compound & symmetry & theory & calculated spin-orbit-corrected G0W0 minimum direct gap [eV] & calculated energy of the minimum direct gap above E_g in G₀W₀ with SO coupling [eV] \\
\hline
La2MgSnO6 & P21/c & G0W0 from r2SCAN (with r2SCAN's spin-orbit coupling added) & 6.76 & 0.21 \\
ZnIn4P4S & R3m & G0W0 from r2SCAN (with r2SCAN's spin-orbit coupling added) & 1.42 & 0.00 \\
Sr8Bi5Cl & I-4 & G0W0 from r2SCAN (with r2SCAN's spin-orbit coupling added) & 0.78 & 0.00 \\
MgTa2N4 & Cmcm & G0W0 from r2SCAN (with r2SCAN's spin-orbit coupling added) & 1.80 & 0.55 \\
HgCdSeS & R3m & G0W0 from r2SCAN (with r2SCAN's spin-orbit coupling added) & 0.53 & 0.00 \\
defect chalcopyrite mercury indium selenide & - & G0W0 from r2SCAN (with r2SCAN's spin-orbit coupling added) & 1.51 & 0.00 \\
Ca3Sn2O7 & Cmc21 & G0W0 from r2SCAN (with r2SCAN's spin-orbit coupling added) & 5.12 & 0.06 \\
Nowotny–Juza lithium zinc nitride & - & G0W0 from r2SCAN (with r2SCAN's spin-orbit coupling added) & 1.99 & 0.00 \\
TlSbCl4 & P21/c & G0W0 from r2SCAN (with r2SCAN's spin-orbit coupling added) & 5.09 & 0.18 \\
KSi2P3 & C2/c & G0W0 from r2SCAN & 2.08 & 0.10 \\
Mg2GaPN4 & Pmn21 & G0W0 from r2SCAN (with r2SCAN's spin-orbit coupling added) & 4.62 & 0.00 \\
wurtzite-stannite Ag2ZnGeS4 & - & G0W0 from r2SCAN (with r2SCAN's spin-orbit coupling added) & 2.03 & 0.00 \\
GaTiTaO6 & P42nm & G0W0 from r2SCAN (with r2SCAN's spin-orbit coupling added) & 3.73 & 0.00 \\
BiCd2O2(AsO4) & Cmc21 & G0W0 from r2SCAN (with r2SCAN's spin-orbit coupling added) & 4.26 & 0.05 \\
ZnGaPS & R3m & G0W0 from r2SCAN (with r2SCAN's spin-orbit coupling added) & 3.02 & 0.02 \\
Zn3BeS4 & R3m & G0W0 from r2SCAN (with r2SCAN's spin-orbit coupling added) & 4.22 & 0.00 \\
Zn2TeSe & I-42d & G0W0 from r2SCAN (with r2SCAN's spin-orbit coupling added) & 2.38 & 0.00 \\
Rb4In2Te5 & P-1 & G0W0 from r2SCAN (with r2SCAN's spin-orbit coupling added) & 2.71 & 0.00 \\
Ag2HgGeTe2S2 & C2 & G0W0 from r2SCAN (with r2SCAN's spin-orbit coupling added) & 0.74 & 0.02 \\
Ca4GeN4 & P21/c & G0W0 from r2SCAN (with r2SCAN's spin-orbit coupling added) & 2.69 & 0.00 \\
Mg2CdSe3 & Cmc21 & G0W0 from r2SCAN (with r2SCAN's spin-orbit coupling added) & 3.54 & 0.00 \\
Cd3Se2S & Cc & G0W0 from r2SCAN (with r2SCAN's spin-orbit coupling added) & 1.81 & 0.00 \\
Sb4Se3S3 & P21/m & G0W0 from r2SCAN (with r2SCAN's spin-orbit coupling added) & 1.66 & 0.12 \\
Mg2CdZn2Te5 & C2 & G0W0 from r2SCAN (with r2SCAN's spin-orbit coupling added) & 2.68 & 0.00 \\